{"formula": "Lu3AlN", "sg": "No. 221", "xc": "MS2", "density of states within about 0.2 eV of the Fermi level [states/eV per atom]": 0.365}
{"formula": "TiSi", "sg": "No. 65", "case": "+0.5% uniaxial strain parallel to [001]", "xc": "GGA-PBE", "density of states within about 0.2 eV of the Fermi level [states/eV per atom]": 0.591, "energy relative to the unstrained cell [meV/atom]": 0.211, "uniaxial stress, positive in tension [GPa]": 0.728}
{"formula": "NiPd3Ge4", "sg": "No. 6", "case": "under biaxial strain of +1.2% in the (001) plane", "xc": "GGA-PBEsol", "density of states within about 0.2 eV of the Fermi level [states/eV per atom]": 0.277, "energy relative to the unstrained cell [meV/atom]": 2.521, "mean in-plane stress, positive in tension [GPa]": 2.236}
{"formula": "AgNSe3", "sg": "No. 161", "xc": "GGA-PBE", "remark": "doubtful", "density of states within about 0.2 eV of the Fermi level [states/eV per atom]": 0.406}
{"formula": "Sb", "sg": "No. 229", "xc": "RPBE", "density of states within about 0.2 eV of the Fermi level [states/eV per atom]": 0.648, "mean Fermi velocity [10⁵ m/s]": 13.85, "energy relative to the R-3m structure [meV/atom]": 267.3}
{"formula": "dyscrasite (Ag3Sb)", "sg": "No. 25", "xc": "r²SCAN", "density of states within about 0.2 eV of the Fermi level [states/eV per atom]": 0.275, "mean Fermi velocity [10⁵ m/s]": 9.614}
{"formula": "CuSn4", "sg": "No. 68", "case": "under biaxial strain of +3% in the (010) plane", "xc": "GGA-PBEsol", "remark": "doubtful", "density of states within about 0.2 eV of the Fermi level [states/eV per atom]": 0.474, "energy relative to the unstrained cell [meV/atom]": 9.888}
{"formula": "GaB3N2Sb2", "sg": "Cm", "xc": "PBE+D3(BJ)", "remark": "doubtful", "density of states within about 0.2 eV of the Fermi level [states/eV per atom]": 0.099}